1. LiCaTa2O6F (Imma), (011) surface: r2SCAN (remark: may be polar) surface energy 2.20 J/m2
2. Mg4CdTe5 (P3m1, trigonal): phonons at Γ and the response to a field (r2SCAN+rVV10) static permittivity, as AMSET was given it 7.8, polar phonon's effective energy 31 meV
3. Sr3(BO3)P (P63/mmc): DD-r2SCANH with spin-orbit coupling excess of the least direct gap over the band gap by DD-r2SCANH 0.17 eV
4. Sr5W2N7 (P-1, triclinic): r2SCAN volume 18.1 Å³/atom